Calculated properties

rhombohedral Ta2Ti2HfN5 in R-3m, in the HfTi2Mo2N5 lattice by r2SCAN meta-GGA (remark: doubtful) => density of states N(E) averaged over approximately E_F ± 0.2 eV 0.351 states/eV per atom
trigonal PbSrTeO6 in P312 by MACE-MPA-0 (machine-learned potential) => lowest zone-center optical phonon frequency (negative if imaginary) 82.53 cm-1
trigonal Mn6CAs2 in P-31m, at 10 GPa by HSE06 hybrid DFT => total magnetic moment per atom 2.50 μ_B/atom
orthorhombic PbAlFe14 in Cmmm, in the Fe14AlGe lattice by WC => density of states N(E) averaged over approximately E_F ± 0.4 eV 0.996 states/eV per atom, spin polarization around the Fermi energy 8.87 %, highest spin moment of any atom 2.151 Bohr magnetons
Na2UF8 in I4/mmm by LAK => reciprocal of the direction-averaged inverse hole effective mass 4.312 m₀
trigonal In3Pt2 in P-3m1, -4.5% [0001] uniaxial strain, lateral dimensions fixed by WC => density of states N(E) averaged over approximately E_F ± 0.2 eV 0.233 states/eV per atom
trigonal Al3B3P4As2 in P3m1 by PET-OMAD-S (machine-learned potential) => lowest zone-center optical phonon frequency (negative if imaginary) 55.42 cm-1
Ti3Fe2Pd in P4/mmm by rSCAN => average volume per atom 13.7 Å3/atom
monoclinic ordered NbSe0.5S0.5 in Cm, biaxial ε_∥ = +1%, (001) plane by PET-MAD-S 1.6 (machine-learned potential) => average volume per atom 17.0 Å3/atom
CdI2-type SiS2 by rev-vdW-DF2 => strong-absorption edge at α = 10 × 10⁴ cm⁻¹ 3.518 eV, reflectivity at 589 nm 26.97 %, index of refraction n for 589 nm light 3.160, k (589 nm) 0.045, index of refraction n for 193 nm light 2.947, k (193 nm) 2.796
tetragonal AlCuRu2 in P4/mmm by r2SCAN meta-GGA => average volume per atom 12.9 Å3/atom
monoclinic Sn3O4 in P2_1/c, uniaxially strained by +0.75% along [001] by B3LYP => calculated minimum direct band gap 3.371 eV
orthorhombic ordered Sc2SSe0.5Te1.5 in Imm2 by MACE-MPA-0 (machine-learned potential) => heat of formation -1.15 eV per atom
KAc2OsSe6 in Fm-3m by HSE06 hybrid DFT => density of states N(E) averaged over approximately E_F ± 0.2 eV 0.134 states/eV per atom, spin polarization around the Fermi energy -92.54 %, highest spin moment of any atom 1.816 Bohr magnetons
tetragonal Mo4W4Ta in I4/mmm by optB88-vdW (remark: doubtful: it includes the strain energy of another functional's geometry) => heat of formation -0.07 eV per atom
half-Heusler NiTiGe in F-43m, +2.4% [111] uniaxial strain, lateral dimensions fixed by HLE16 => CBM effective mass 0.82 m₀
Heusler InPd2Mn, biaxial ε_∥ = +1%, (001) plane by HSE06 hybrid DFT => calculated electronic band gap 0.00 eV
orthorhombic Ga2ZnRh2La3 in Imm2 by HSE06 hybrid DFT => density of states N(E) averaged over approximately E_F ± 0.4 eV 0.609 states/eV per atom
monoclinic BiIrO4 in C2/c by r2SCAN meta-GGA => average volume per atom 12.4 Å3/atom
TiTaNiGa5 in P4/mmm by HSE06 hybrid DFT => total magnetic moment per atom 0.33 μ_B/atom
orthorhombic SnPb3Se3Te in Amm2, (001) biaxial strain, ε_∥ = -3%, ε_⊥ = 0 by DFT (PBEsol) => energy difference ΔE with respect to the unstrained lattice 22.05 meV atom⁻¹, half-trace of the in-plane stress tensor (compression negative) -4.324 GPa
rhombohedral SrPbPBr in R3m, uniaxially strained by +1% along [1-100] by rev-vdW-DF2 => average volume per atom 31.0 Å3/atom
monoclinic SnMgN2 in Cm by r2SCAN meta-GGA => mean Sn-site bond distance (CN = 4) 2.083 Å
C13H9BrN2O2Se in P21/c by r²SCAN+D3(BJ) => mean Se-site bond distance (CN = 2) 1.786 Å